We ran r2SCAN on an O atom (bonded to 2 In and 1 Ga; to 2 In, 1 Ga and 1 Zn without the defect; 3.91 Å from the defect) at interstitial H (charge +1; as a hydroxyl; nearest metals Zn at 2.4 Å, In at 2.6 Å, Zn at 2.6 Å, Ga at 2.7 Å and In at 2.8 Å) in amorphous 2:1:1 indium-gallium-zinc oxide (remark: such values missed their lab check; a learned potential made the glass; includes a lasting rearrangement of the glass) and found that its ¹⁷O quadrupole coupling constant (C_Q) is 4.04 MHz and its electric-field-gradient (EFG) asymmetry η is 0.70. We ran ωB97M-V//r²SCAN+rVV10 on a full inhibitor layer of pyrrole (bound by pyrrole + OH* → C4H4N* + H2O) on amorphous SiO2 with 4.1 OH per nm² (1.45 nm² cell, 2.8 molecules per nm²) (remark: r2SCAN+rVV10 missed its lab check on layers' densities and losses; one patch of a glass that a learned potential made; the full layer is unfavourable at 200 °C and 100 Pa; the slab has a lower form; this layer may not form) and found that its mean ΔE_rxn per molecule is 0.45 eV and its reaction energy of putting back the most weakly held molecule is 0.68 eV. When the second intermediate in the aqueous cleavage of the Ge-Si bond of Ge(SiH3)(OH)2-SiH3 (a cluster model of SiGe) by HF2⁻ with NH4⁺ (3 further explicit waters, etchant at 1 mol/L, its parts already together, associative path; at this point: with the bond broken and a new group on the center) is calculated with B3LYP-D4/C-PCM, the Ge–Si(leaving group) distance is 3.921 angstrom, the Ge–F distance to the incoming group is 1.804 angstrom and the angle of the new bond relative to the bond to the leaving group is 148 degrees. We ran RPBE ΔSCF on r²SCAN+rVV10 geometries on a surface Rh atom (bonded to 9 Rh, and to Cl of the adsorbate; level with the adsorbate-free surface's top heavy atom; one of 6 alike) beside reacted Si2Cl6 (split into 2 × Cl2Si (on Rh) and 2 × Cl (on Rh)) on clean (111) surface of rhodium (areal coverage of 1.01 per square nanometer) (remark: its lab check passed, but had no case like this; other products may be lower) and found that its Fermi-referenced Rh 3d5/2 XPS binding energy calibrated to a single measured peak is 306.86 eV and its ΔBE(Rh 3d5/2) vs. the substrate peak is -0.36 eV. When the reaction O-H* + MoCl5 → O-MoCl4* + HCl at a full inhibitor layer of (dimethylamino)trimethylsilane (bound by SiMe3(NMe2) + H* → SiC3H9* + C2H7N; 2.0 per nm²) on β-Si₃N₄(0001) with surface group densities of 6.0 nm⁻² (OH) and 6.0 nm⁻² (NH) (cell footprint 1.50 nm², gas pressure set to 10 Pa) is calculated with transition-state theory on rev-vdW-DF2//r²SCAN+rVV10 (remark: not checked against measurements; from a constrained structure, not a true saddle; the slab has a lower form; with estimated vibrations), the lg(r_net / s⁻¹) per site, competing pathways excluded, T = 250 °C is -16.3, the lg(r_net / s⁻¹) per site, competing pathways excluded, T = 400 °C is -12.9 and the lg(r_net / s⁻¹) per site, competing pathways excluded, T = 550 °C is -10.6. When the decomposition of *CCHCO to *CHC and *CO on CH₃C-modified Ir(111) (CH₃C coverage 4.8 nm⁻²) (supercell area of 1.03 nm²) is calculated with harmonic transition-state theory on rev-vdW-DF2 (remark: this method missed its lab check on clean surfaces' barriers), the log10 of the forward rate constant in s⁻¹ at 200 °C is 4.6, the log10 of the forward rate constant in s⁻¹ at 300 °C is 6.2, the log10 of the forward rate constant in s⁻¹ at 400 °C is 7.4 and the log10 of the reverse reaction rate per site in s⁻¹ at unit coverages and 300 °C is 4.5. We ran HSE06 on a vacancy of Ga next to a vacancy of P in zinc-blende GaP [F-43m] (charge -1, spin 1/2, about Cs symmetry, nucleus: Ga with 4 P at 2.36 to 2.38 Å, 3.73 Å from the atom with the most spin, mean of 2 alike) (remark: this charge is never the stable one; the isotropic part lacks core polarization) and found that its ⁶⁹Ga isotropic hyperfine coupling is 40.8 MHz and its ⁶⁹Ga anisotropic hyperfine parameter b (A∥ = a + 2b) is 1.99 MHz. When K6ZnBi5 [Pmmn] (r2SCAN structure, axes a < c < b) is calculated with LAK + Boltzmann transport with a constant mean free path (remark: not checked against measurements; without dispersion, so weakly bound layers or chains may lie too far apart; its Fermi surface is small, so slight doping could change this greatly), the relative resistivity change in a transverse magnetic field (orbital effect, averaged over three axes, B times mean free path of 100 T nm) is 1.8 %, the relative resistivity change in a transverse magnetic field (orbital effect, averaged over three axes, B times mean free path of 1000 T nm) is 110 %, the orbital contribution to the longitudinal magnetoresistance at Bλ = 100 T nm, averaged over x, y and z is 1.6 % and the orbital contribution to the longitudinal magnetoresistance at Bλ = 1000 T nm, averaged over x, y and z is 50 %. When a Ge dangling bond (backed by two Si and one Ge) with added H near the interface of SiO2 on relaxed Si0.75Ge0.25(001) (within Si₀.₇₅Ge₀.₂₅, 0.9 Å from interface no. 1) is calculated with r2SCAN (remark: one site in one model; shallow levels aren't counted; a lower structure may be missing), the equilibrium defect charge state across the full band gap of Si₀.₇₅Ge₀.₂₅ is 0.00 e. We ran transition-state theory on ωB97M-V//r²SCAN+rVV10 on the etch step COF2(g) → COF (on 1 O) + F (on 1 W) (COF2 breaking its C-F bond) on clean m-WO₃(001) (1.08 nm² supercell) (remark: not checked against measurements; a higher saddle may lie on the way) and found that its log10 of the rate of passing over the activation barrier in s⁻¹ per available site, gas reactant at 1 Torr, 250 °C is -5.6, its log10 of the rate of passing over the activation barrier in s⁻¹ per available site, gas reactant at 1 Torr, 600 °C is -3.0, its log10 of the rate constant (s⁻¹) from the adsorbed state at 25 °C is -10.5, its log10 of the rate constant (s⁻¹) from the adsorbed state at 250 °C is -0.9 and its log10 of the rate constant (s⁻¹) from the adsorbed state at 600 °C is 4.3. We ran r2SCAN on O-deficient, Gd-doped monoclinic HfO₂ (P21/c), 6.25% of cation sites holding Gd and 1.56% of O sites empty for charge neutrality (lattice-matched to the polar phase's (111) plane under 0% biaxial strain, own minimum-energy orientation, cation disorder from a single Hf₃₀Gd₂O₆₃ SQS) (remark: not checked against measurements; the monoclinic phase is strongly distorted) and found that its mean static relative permittivity at constant strain is 25.0, its clamped out-of-plane static permittivity, long axis ≈55° and twofold axis ≈55° from the film normal, normal within its acute angle is 22.6, its mean high-frequency relative permittivity is 4.49, its minimum principal static dielectric constant (clamped, constant strain) is 16.2, its second-largest principal static permittivity at constant strain is 23.1 and its highest principal static relative permittivity at constant strain is 35.6. When the gas-phase reaction SbCl2(hmds) → SbCl2 + hmds (hmds: bis(trimethylsilyl)amido) is calculated with a collision-limit estimate on ωB97M-V//PBE0-D3(BJ) (remark: not checked against measurements), the upper limit of log10 k∞ (k∞ in s⁻¹) at 200 °C is -12.6, the upper limit of log10 k∞ (k∞ in s⁻¹) at 300 °C is -6.7 and the upper limit of log10 k∞ (k∞ in s⁻¹) at 400 °C is -2.7. When an O atom (bonded to 4 Hf at 2.05 to 2.22 Å; 2.6 Å from the defect's centre; 4.5 Å into the monoclinic HfO2(010) from the electrode's outer plane) at interstitial O (2.0 Å into the monoclinic HfO2(010) from the electrode's outer plane) in a stack of (010)-oriented monoclinic HfO₂ between two (001)-oriented TiN electrodes with O added at an areal density of 3.7 nm⁻² is calculated with r²SCAN ΔSCF (remark: atoms' shifts narrowly missed their lab check; one small model of the interface; includes a wider rearrangement of the stack), the O 1s core-level shift relative to the same atom in the defect-free structure is 0.33 eV. We ran HSE06 on r²SCAN geometries on an O atom (neighbours Zn at 1.86 Å (which has 3 O), Zn at 1.92 Å (4 O), In at 2.11 Å (5 O); 3.58 Å from the defect) at an O vacancy (charge +1; the missing O was bonded to 2 Ga and 1 Zn; nearest metals Ga at 1.8 Å, Ga at 1.8 Å, Zn at 2.1 Å, Zn at 2.9 Å and Zn at 3.6 Å) in low-density amorphous InGaZnO₄ (5.24 g/cm³) (remark: a learned potential made the glass; the structure isn't a minimum in HSE06; this form is never the stable one in HSE06) and found that its site-projected s spin magnetisation (PAW sphere) is 0.004 electrons and its l = 1 projected spin population in the atom's PAW augmentation sphere is 0.054 electrons. We ran optB88-vdW//rev-vdW-DF2 on Ni(cyclo[CCHCHCHCH])Cp adsorbed on Ni-terminated δ-Ni2Si(100) (axes b < a < c) (remark: the same calculation in rev-vdW-DF2 missed its lab check) and found that its formation energy, ΔE_form, using solid Ni, CH₄ gas and H₂ gas as references is 9.31 eV. We ran scalar-relativistic LDA on an isolated pair of neutral H and As atoms (lowest electronic state found, relative to the separate atoms) (remark: not checked against measurements) and found that its interatomic potential at 0.25 Å is 430.7 eV, its interatomic potential at 0.3 Å is 280.8 eV, its interatomic potential at 0.35 Å is 192.6 eV, its interatomic potential at 0.4 Å is 137.9 eV, its interatomic potential at 0.45 Å is 101.9 eV and its interatomic potential at 0.5 Å is 76.97 eV. When the reaction O-H* + (O)2GaMe* → (O)3Ga* + CH4 (later ligand exchange; following O-H* + GaMe3 → O-GaMe2* + CH4 and then O-H* + O-GaMe2* → (O)2GaMe* + CH4; the grafted Ga is bonded to two O and two OH of the surface) on OH-terminated β-Ga₂O₃(010) with 5.8 terminal OH/nm² plus 5.8 bridging OH/nm² (1.37 nm² supercell) is calculated with HSE06-D3(BJ)//r²SCAN+rVV10 (remark: not checked against measurements), the E_rxn to fully separated products is 0.63 eV, the reaction energy to the adsorbed products, before desorption is 0.39 eV and the E_des of the gaseous product is 0.24 eV. When an O atom (bonded to 2 In, 1 Ga and 1 Zn at 1.92 to 2.31 Å) in amorphous 3:1:2 indium-gallium-zinc oxide (defect-free quenched configuration #4) is calculated with LAK on r²SCAN geometries (remark: such values missed their lab check; a learned potential made the glass; the sign means little, as η is near 1), the ¹⁷O quadrupole coupling constant (C_Q) is 2.56 MHz. We ran PBEsol ΔSCF on r²SCAN+rVV10 geometries on a Xe atom (no bond to the surface) of reacted XeF2 (split into Xe (with no bond to the surface) and 2 × F (on Si)) on H/Si(110) (1 ML, one H on each top Si) (areal coverage of 0.80 per square nanometer) (remark: its lab check passed, but had no case like this; other products may be lower) and found that its BE(Xe 3d5/2) relative to E_vac of the surface prior to adsorption (single-line experimental calibration) is 675.03 eV. When one Cl2 molecule in Si₃₆F₈O₆₈ model of FSG (SiOF) containing 7 atom % F (diffusion bottleneck in one simulation cell, ring of 11 Si + 11 O, center 1.98 Å from the nearest unperturbed host atom, closest contact d(Cl–F) = 2.76 Å) is calculated with r²SCAN+rVV10 (remark: the glass is a bond-switching model), the jump distance is 2.2 angstrom, the net displacement of the most displaced host atom in the barrier-crossing event is 1.7 angstrom, the E_TS − E(shallower site) for that single hop at coarser settings is 0.18 eV and the single-hop migration barrier from the deeper site (coarser settings) is 0.78 eV. When gaseous TiCl3(OSiH3) is calculated with PBE0-D3(BJ), the Ti-Cl bond length (central atom to ligand) is 2.181 angstrom, the Ti-O bond length (central atom to ligand) is 1.742 angstrom, the central Ti atomic charge from intrinsic atomic orbitals is 1.28 e and the q(Ti) of the central atom from Bader analysis is 2.15 e. We ran PBE0-D3(BJ)//ωB97X-D3(BJ) on gaseous InMe(NH2)2 (name: diamido(methyl)indium) (remark: not checked against measurements; a structure keeps a stray imaginary mode) and found that its IE_ad is 8.02 eV. When copper incorporated on the hafnium sublattice (Cu_Hf) in hafnium zirconium oxide (HfZrO₄) [Pc, monoclinic] (net spin moment: 1 μB for charge -2, 0 μB for charge -3) is calculated with DD-r²SCAN (remark: such values missed their lab check), the vertical luminescence energy for conduction-band electron capture, initial defect charge -2 is 0.74 eV and the vertical optical ionization energy, electron to the conduction band, initial charge state -3 is 3.17 eV. We ran r²SCAN ΔSCF on r²SCAN+rVV10 geometries on a C atom (bonded to 2 O and C) of intact adsorbed acetic acid on amorphous Al₂O₃ surface at a coverage of 7.2 OH per nm² (areal coverage of 0.90 per square nanometer) (remark: not checked against measurements; one small patch, and a learned potential made the glass; the surface is metastable, as it has a lower form) and found that its initial-state C 1s binding energy shift with respect to C bound to 2 O and another C in gaseous AcOH is 1.22 eV.